DFT results

clean Cu(111), reaction [C3H7Cl2Si]* + HfCp(NMe2)3 → NMe2* + [C3H7Cl2Si]Hf(C5H5)(NMe2)2* (HfCp(NMe2)3 = (cyclopentadienyl)tris(dimethylamido)hafnium) at a full inhibitor layer of trichloro(propyl)silane (bound by Si(nPr)Cl3 → SiC3H7Cl2* + Cl*; 2.0 per nm²), lateral cell area 1.48 nm², under 10 Pa of gas by transition-state theory on optB88-vdW//r2SCAN+rVV10 (remark: not checked against measurements; an unconfirmed saddle; with estimated vibrations) -> log10 of the rate constant of the reaction from the adsorbed state in s⁻¹ (250 °C) -1.0
amorphous Al2O3 with 7.2 OH/nm², reaction [CHO2]* + MoCl5 → Cl* + [CHO2]MoCl4* at a full inhibitor layer of HCOOH (bound by HCOOH + OH* → CHO2* + H2O; 4.5 per nm²), less one molecule per cell,, lateral cell area 1.11 nm², under 10 Pa of gas by transition-state theory on rev-vdW-DF2//r2SCAN+rVV10 (remark: not checked against measurements; one patch of a glass that a learned potential made; the slab has a lower form; with estimated vibrations) -> log10 of the rate constant of the reaction from the adsorbed state in s⁻¹ (400 °C) 2.1
amorphous Si3N4 (4.3 NH2/nm², 4.3 NH/nm²) after the reaction Mo(cht)(CO)3 → Mo(cht)(CO)2* + CO, reaction Mo(cht)(CO)2* + H2 → MoH(CO)2(cht·H)*, lateral cell area 1.16 nm², under 10 Pa of gas by transition-state theory on rev-vdW-DF2//r2SCAN+rVV10 (remark: not checked against measurements; a lower path may exist; its edge-sharing tetrahedra may be unusually reactive; one patch of a glass that a learned potential made; the slab has a lower form) -> log10 of the rate constant of the reaction from the adsorbed state in s⁻¹ (250 °C) -0.5
amorphous SiO2 with 4.1 OH/nm², reaction O-[C4H12NSi]* + Ru(EtCp)2 → O-Ru(EtCp)* + [C4H12NSi]EtCp (Ru(EtCp)2 = bis(ethylcyclopentadienyl)ruthenium) at a full inhibitor layer of bis(dimethylamino)dimethylsilane (bound by SiMe2(NMe2)2 + H* → SiC4H12N* + C2H7N; 2.1 per nm²), lateral cell area 1.45 nm², under 10 Pa of gas by transition-state theory on rev-vdW-DF2//r2SCAN+rVV10 (remark: not checked against measurements; from a constrained structure, not a true saddle; one patch of a glass that a learned potential made; the slab has a lower form; with estimated vibrations) -> log10 of the rate constant of the reaction from the adsorbed state in s⁻¹ (250 °C) -29.4
clean Ru(0001), reaction [C4H4S]* + Ru(tmm)(CO)3 → [C4H4S]Ru(tmm)(CO)2* + CO (Ru(tmm)(CO)3 = tricarbonyl(trimethylenemethane)ruthenium) at a full inhibitor layer of thiophene (bound by thiophene → C4H4S*; 2.5 per nm²), lateral cell area 1.57 nm², under 10 Pa of gas by transition-state theory on optB88-vdW//r2SCAN+rVV10 (remark: not checked against measurements; an unconfirmed saddle; with estimated vibrations) -> log10 of the rate constant of the reaction from the adsorbed state in s⁻¹ (250 °C) 5.4
pristine TiN(100), reaction [C2H6N]* + Ru(PhEt)(Et-chd) → [C2H6N]Ru(PhEt)* + Et-chd (Ru(PhEt)(Et-chd) = (1-ethyl-1,4-cyclohexadiene)(ethylbenzene)ruthenium) at a full inhibitor layer of bis(dimethylamino)dimethylsilane (bound by SiMe2(NMe2)2 → SiC4H12N* + C2H6N*; 1.1 per nm²), lateral cell area 1.78 nm², under 10 Pa of gas by transition-state theory on optB88-vdW//r2SCAN+rVV10 (remark: not checked against measurements; from a constrained structure, not a true saddle; its electronic state is in doubt; with estimated vibrations) -> log10 of the rate constant of the reaction from the adsorbed state in s⁻¹ (250 °C) -15.0
clean W(110), reaction [S]* + HfCl4 → Cl* + [S]HfCl3* at a full inhibitor layer of benzenethiol (bound by PhSH → C6H5* + S* + ½ H2; 2.0 per nm²), lateral cell area 1.48 nm², under 10 Pa of gas by transition-state theory on rev-vdW-DF2//r2SCAN+rVV10 (remark: not checked against measurements; with estimated vibrations) -> log10 of the rate constant of the reaction from the adsorbed state in s⁻¹ (250 °C) 11.0
amorphous Ta2O5 with 4.7 OH/nm², reaction O-H* + MoCl5 → O-MoCl4* + HCl at a full inhibitor layer of (dimethylamino)trimethylsilane (bound by SiMe3(NMe2) + H* → SiC3H9* + C2H7N; 3.9 per nm²), lateral cell area 1.27 nm², under 10 Pa of gas by transition-state theory on HSE06-D3(BJ)//r2SCAN+rVV10 (remark: not checked against measurements; a surface atom is drawn up, over an unknown barrier; from a constrained structure, not a true saddle; one patch of a glass that a learned potential made; the slab has a lower form; with estimated vibrations) -> log10 of the rate constant of the reaction from the adsorbed state in s⁻¹ (400 °C) -19.4
amorphous HfO2 with 6.7 OH/nm², reaction [C4H4N]* + Hf(NMe2)4 → NMe2* + [C4H4N]Hf(NMe2)3 (Hf(NMe2)4 = tetrakis(dimethylamido)hafnium) at a full inhibitor layer of pyrrole (bound by pyrrole + OH* → C4H4N* + H2O; 3.3 per nm²), less one molecule per cell,, lateral cell area 1.19 nm², under 10 Pa of gas by transition-state theory on rev-vdW-DF2//r2SCAN+rVV10 (remark: not checked against measurements; from a constrained structure, not a true saddle; one patch of a glass that a learned potential made; the products lie above the transition state; with estimated vibrations) -> log10 of the rate constant of the reaction from the adsorbed state in s⁻¹ (250 °C) 0.2
bare NiSi(010) surface, indexed in Pnma with b as the shortest axis, reaction HfCl4 → HfCl3* + Cl* at a full inhibitor layer of butanethiol (bound by BuSH → C4H9S* + H*; 4.4 per nm²), lateral cell area 1.13 nm², under 10 Pa of gas by transition-state theory on optB88-vdW//r2SCAN+rVV10 (remark: not checked against measurements; from a constrained structure, not a true saddle; the slab has a lower form; with estimated vibrations) -> log10 of the rate constant of the reaction from the adsorbed state in s⁻¹ (250 °C) 1.8
amorphous WO3 with an OH density of 4.1 nm⁻², as a model of native W oxide, reaction O-[C5H13O2Si]* + Hf(NMe2)4 → O-Hf(NMe2)3* + [C5H13O2Si]NMe2 (Hf(NMe2)4 = tetrakis(dimethylamido)hafnium) at a full inhibitor layer of trimethoxy(propyl)silane (bound by Si(nPr)(OMe)3 + H* → SiC5H13O2* + CH4O; 2.0 per nm²), less one molecule per cell,, lateral cell area 1.46 nm², under 10 Pa of gas by transition-state theory on HSE06-D3(BJ)//r2SCAN+rVV10 (remark: not checked against measurements; from a constrained structure, not a true saddle; one patch of a glass that a learned potential made; with estimated vibrations) -> log10 of the rate constant of the reaction from the adsorbed state in s⁻¹ (250 °C) -7.6
amorphous TiO2 with 4.1 OH/nm², reaction MoCl5 → MoCl4* + Cl* at a full inhibitor layer of 3-hexyne (bound by hexyne + H* → C6H11*; 2.7 per nm²), less one molecule per cell,, lateral cell area 1.46 nm², under 10 Pa of gas by transition-state theory on HSE06-D3(BJ)//r2SCAN+rVV10 (remark: not checked against measurements; an unconfirmed saddle; one patch of a glass that a learned potential made; with estimated vibrations) -> log10 of the rate constant of the reaction from the adsorbed state in s⁻¹ (400 °C) 10.0